Formula & Symmetry & Case & Functional & Mean radial displacement of the defect's first coordination shell (positive outward) [angstrom] & Largest displacement magnitude among host-lattice atoms [angstrom] \\
\hline
Ta$_{2}$W$_{2}$CN$_{3}$ & Cmm2, No. 35 & neutral N vacancy (next to 4 Ta and 2 W), 32-atom cell & LDA & -0.001 & 0.051 \\
PtPdGeSi & Pmn2$_{1}$, No. 31 & neutral Pd vacancy, 32-atom cell & PBEsol & -0.092 & 0.227 \\
Hf4Al2CN & P-3m1 & neutral C vacancy, 32-atom cell & PBE & 0.062 & 0.062 \\
Ga2Al2GeO8 & C2/m & neutral Ga vacancy, 26-atom cell & r2SCAN & 0.107 & 0.234 \\